Calculated properties

Compound & Symmetry & Case & Method & Volume [Å³ per atom] \\
\hline
rhombohedral Al$_{2}$AsSb & R3m & - & PBEsol+D3(BJ) & 25.6 \\
Se2S & C2 & -3% biaxial strain in the (001) plane & r2SCAN+rVV10 & 24.9 \\
monoclinic SiGe & Cm & - & r2SCAN & 21.5 \\
KScO2 & R-3m & - & LDA & 13.0 \\